Cd₄HgSeTe₄ (I4̄) (+2.4% uniaxial strain along [110]) was studied in PET-MAD-S 1.6 (machine-learned potential), where its E(ε) − E(0) equals 1.875 meV/atom and its applied uniaxial stress (σ > 0 for tension) equals 0.736 GPa.
Na₂PdH₆ (Fm3̄m) (+2% uniaxial strain along [001]) was studied in PET-MAD-S 1.6 (machine-learned potential), where its E(ε) − E(0) equals 0.604 meV/atom and its applied uniaxial stress (σ > 0 for tension) equals 0.888 GPa.
Within GAM, CsBe₄P₃ (P4/mmm) (-1% uniaxial strain along [100]) is found to have an E(ε) − E(0) of 0.816 meV/atom and an applied uniaxial stress (σ > 0 for tension) of -1.509 GPa.
Within PBEsol, BeGeN₂ (I4̄2d) (-0.8% biaxial strain in the (100) plane) is found to have an E(ε) − E(0) of 1.514 meV/atom and a half-trace of the in-plane stress tensor (compression negative) of -2.837 GPa.
Within r2SCAN, Si₃Ge₇ (R3m) (+1% biaxial strain in the (0001) plane) is found to have an E(ε) − E(0) of 2.629 meV/atom and a half-trace of the in-plane stress tensor (compression negative) of 1.885 GPa.
Within r2SCAN, zinc molybdenum oxide (P2₁/c) (-1% biaxial strain in the (001) plane) is found to have an E(ε) − E(0) of 0.193 meV/atom and a half-trace of the in-plane stress tensor (compression negative) of -0.111 GPa.
Ga3AlPN3 (Pm) (+1.6% uniaxial strain along [100]) was studied in SevenNet-0 (machine-learned potential), where its E(ε) − E(0) equals 1.554 meV/atom and its applied uniaxial stress (σ > 0 for tension) equals 2.335 GPa.
Within Tersoff (force field), gallium mononitride (-1% biaxial strain in the (10-10) plane) is found to have an E(ε) − E(0) of 2.636 meV/atom and a half-trace of the in-plane stress tensor (compression negative) of -3.768 GPa.
Within PBEsol, MgCd₄S₂Se₃ (Imm2) (-1.5% biaxial strain in the (001) plane) is found to have an E(ε) − E(0) of 1.697 meV/atom and a half-trace of the in-plane stress tensor (compression negative) of -0.698 GPa.
Within GFN1-xTB (tight binding), AlB4N5 (I-4) (+1.5% biaxial strain in the (001) plane) is found to have an E(ε) − E(0) of 5.371 meV/atom and a half-trace of the in-plane stress tensor (compression negative) of 8.159 GPa.
γ-TiCu (P4/nmm) (-2.4% biaxial strain in the (100) plane) was studied in PET-OMAD-S (machine-learned potential), where its E(ε) − E(0) equals 6.711 meV/atom and its half-trace of the in-plane stress tensor (compression negative) equals -3.317 GPa.
ScInS₂ (R3̄m) (-1.5% biaxial strain in the (0001) plane, other dimensions held) was studied in r2SCAN, where its E(ε) − E(0) equals 4.475 meV/atom and its half-trace of the in-plane stress tensor (compression negative) equals -2.018 GPa.